formula & space group & method & theoretical energy band gap [eV] \\
\hline
SiS2 & P3221 & PW91 & 2.34 \\